compound; space group; method; result
Pd₄Cu₃Ga; I4/mmm; r²SCAN; compression modulus 175 GPa
Ba₅SrMg₆; Immm; r²SCAN; "Ba 5d PDOS at E_F (states/eV/Ba atom) 1.08; Sr 4d PDOS at E_F (states/eV/Sr atom) 0.95"
Ca(N3)2; Fddd; r²SCAN; "electron effective mass m_e* along the a direction 0.61 m0; b-axis electron effective mass 0.77 m0; electron effective mass along c 2.5 m0"
Ba₂Mg₁₂Ag₇; P-6; r²SCAN; electronic DOS at the Fermi energy 0.38 per eV per atom
K₃NaTh₂Te₆; C2/m; r2SCAN+rVV10; "mean net atomic charge of K from Bader analysis 0.80 e; mean net atomic charge of Na from Bader analysis 0.86 e; mean net atomic charge of Th from Bader analysis 2.06 e; mean net atomic charge of Te from Bader analysis -1.23 e"
C₄H₄ClN₃; Cmce; r2SCAN+rVV10; "EFG tensor eigenvalue V_zz for Cl 35.8 ×10²¹ V/m²; η_Q(Cl) 0.11; magnitude of e²qQ/h at the Cl site 70.8 MHz; highest Cl NQR frequency 35.5 MHz"
RbPTeSe3; C2/m; r2SCAN+rVV10; "real part of the dielectric function at 633 nm 7.6; dielectric loss factor ε″ at 633 nm wavelength 1.1"
C10H10N12O2Zn; P21/c; r2SCAN with spin–orbit coupling; "hole-band spin splitting 0.00 meV; valence-band spin-splitting constant 0.00 eV Å; conduction-electron spin splitting 0.00 meV; CB spin-splitting coefficient α 0.00 eV Å"